GGA-PBEsol gives PbTi₂SiO₆ (space group P4mm) a volume of 13.2 Å3/atom. rev-vdW-DF2+U gives Cd₃HgZnSe₅ (space group Cc) (remark: doubtful: it includes the strain energy of another functional's geometry) a relative energy vs. the Cm ordering with 33% heteroatomic pairs of -4.538 meV atom⁻¹.